DFT-r2SCAN predicts that an As dangling bond (backed by one Al, one Ga and one In) with added O near the interface of Al2O3 on As-terminated In0.5Ga0.5As(001) (0.8 Å deep in In0.5Ga0.5As, measured from interface 2, its As-terminated (001) bottom face adjoining Al2O3) (remark: one site in one model; one charge is only metastable; a lower structure may be missing; the passivant also bonds to other atoms; the same calculation in HSE06 missed its lab check) has a Fermi level position above the In0.5Ga0.5As VBM where the stable charge state changes between +1 and 0 of 0.24 eV.